Calculated properties

When HfSbTe4 (space group C2/m) is calculated with rVV10, the E$_{form}$ is -0.37 eV atom⁻¹.

We ran PBEsol+D3 on GeSeTe (space group Pmm2) (remark: doubtful: it includes the strain energy of another functional's geometry) and found that its E$_{form}$ is -0.05 eV atom⁻¹.

When Cr2WMoN4 (space group P3m1) is calculated with r²SCAN, the E$_{form}$ is -0.44 eV atom⁻¹.

When ordered Mo$_{0.75}$W$_{0.25}$SiGe (space group Immm, orthorhombic) is calculated with PBEsol, the E$_{form}$ is -0.35 eV atom⁻¹.

We ran r2SCAN-L on Al$_3$Ru (space group P4$_2$/mnm, tetragonal) (remark: doubtful: it includes the strain energy of another functional's geometry) and found that its E$_{form}$ is -0.49 eV atom⁻¹.

When CInNbV (space group P$\bar{3}$m1, trigonal) is calculated with PET-OMAD-S (machine-learned potential), the E$_{form}$ is -0.46 eV atom⁻¹.

When Sb2S3 (Pnma) is measured, the formation enthalpy is -157.7 kJ/mol (298 K). When stibnite Sb2S3 (space group Pnma) is calculated with MS1 (remark: doubtful: it includes the strain energy of another functional's geometry), the E$_{form}$ is -0.21 eV atom⁻¹.

We ran SevenNet-0 (machine-learned potential) on Ba$_6$MgO$_2$Pb (space group Fm$\bar{3}$m, cubic) and found that its E$_{form}$ is -1.26 eV atom⁻¹.

Experimentally, H4N2Sr (I41/amd) has a formation enthalpy of -0.515 eV/atom (298 K). When H$_4$N$_2$Sr (space group I4$_1$/amd, tetragonal) is calculated with WC (remark: doubtful: it includes the strain energy of another functional's geometry), the E$_{form}$ is -0.63 eV atom⁻¹.

We ran PBEsol on As$_2$CaRu$_2$ (space group I4/mmm, tetragonal) and found that its E$_{form}$ is -0.64 eV atom⁻¹.

We ran HSE06 on Pt$_3$VZn$_5$ (space group Imm2, orthorhombic) and found that its E$_{form}$ is -0.54 eV atom⁻¹.

We ran MS-B86bl on KP$_2$Rh$_2$ (space group I4/mmm, tetragonal) (remark: doubtful: it includes the strain energy of another functional's geometry) and found that its E$_{form}$ is -0.72 eV atom⁻¹.

When ordered Sr$_{0.5}$Ca$_{0.5}$Mg$_3$ (space group P4/mmm, tetragonal) is calculated with r²SCAN, the E$_{form}$ is -0.03 eV atom⁻¹.

When C$_2$Ga$_2$Mo$_3$Ti (space group P3m1, trigonal) is calculated with PBEsol, the E$_{form}$ is -0.40 eV atom⁻¹.

We ran PBEsol on SrCaGe4O10 (space group P1) and found that its E$_{form}$ is -2.19 eV atom⁻¹.

We ran r2SCAN+D3(BJ) on Hf$_5$S$_2$Se$_{10}$Zr (space group P1, triclinic) and found that its E$_{form}$ is -1.62 eV atom⁻¹.

When Ga$_3$Pd$_2$Sr (space group P6/mmm, hexagonal) is calculated with GAM, the E$_{form}$ is -0.56 eV atom⁻¹.

We ran PBEsol+D3(BJ) on Be$_2$N$_3$Sb (space group Cmc2$_1$, orthorhombic) and found that its E$_{form}$ is -0.54 eV atom⁻¹.

When SrSnZnSb2 (space group Cmc21) is calculated with r²SCAN, the E$_{form}$ is -0.47 eV atom⁻¹.

We ran HSE06 on Mg$_{14}$ScY (space group P4/mmm, tetragonal) and found that its E$_{form}$ is -0.02 eV atom⁻¹.

When ScAg2Zn (space group Cmcm) is calculated with r²SCAN, the E$_{form}$ is -0.21 eV atom⁻¹.

When FeHfNi$_4$ (space group R3m, rhombohedral) is calculated with r²SCAN, the E$_{form}$ is -0.27 eV atom⁻¹.

We ran PET-MAD-S 1.6 (machine-learned potential) on AuGa$_2$RhSr (space group P4/nmm, tetragonal) and found that its E$_{form}$ is -0.72 eV atom⁻¹.

When CoCuTi$_6$ (space group I4/mmm, tetragonal) is calculated with HSE06 (remark: doubtful: it includes the strain energy of another functional's geometry), the E$_{form}$ is -0.02 eV atom⁻¹.

When La2ScTe2S2 (space group I4/mmm) is calculated with LDA (remark: doubtful: it includes the strain energy of another functional's geometry), the E$_{form}$ is -1.87 eV atom⁻¹.

We ran PBEsol on Ba$_4$Ca$_3$Ge$_4$Mg (space group Pm, monoclinic) and found that its E$_{form}$ is -0.59 eV atom⁻¹.

When Ta3Ir (space group Pm-3n) is calculated with r²SCAN, the E$_{form}$ is -0.54 eV atom⁻¹.

We ran OFR2 on CoNiRh$_8$ (space group P2/m, monoclinic) (remark: doubtful: it includes the strain energy of another functional's geometry) and found that its E$_{form}$ is 0.03 eV atom⁻¹.

When ordered Mg$_2$Si$_{0.75}$Ge$_{0.25}$O$_4$ (space group Pm, monoclinic) is calculated with r²SCAN, the E$_{form}$ is -2.99 eV atom⁻¹.

We ran r2SCAN+rVV10 on NbSe$_4$W (space group Pmma, orthorhombic) and found that its E$_{form}$ is -0.79 eV atom⁻¹.

We ran PET-OMAD-S (machine-learned potential) on ordered Sr$_3$As$_{1.5}$P$_{0.5}$ (space group Cm, monoclinic) and found that its E$_{form}$ is -1.10 eV atom⁻¹.

We ran r2SCAN+D3(BJ)-ATM on a two-dimensional crystal of I$_2$S$_2$Zr (space group P$\bar{1}$, triclinic) (1-layer-thick film) (remark: doubtful: it includes the strain energy of another functional's geometry) and found that its E$_{form}$ is -1.26 eV atom⁻¹.